According to r²SCAN+U, the (0001) surface plane of hexagonal BaMn<sub>2</sub>Fe<sub>4</sub>O<sub>11</sub> in P6<sub>3</sub>/mmc, hexagonal has an E<sub>surf</sub> of 1.20 J/m^2. At the the study of a defect (r²SCAN, against HSE06's band edges, with one trapped carrier's self-interaction removed) level, Ga on Lu's site in Lu2Mo3O12 in Pbcn shows a defect formation enthalpy at mid-gap E<sub>F</sub> under the growth conditions most favourable to the defect of 0.35 eV.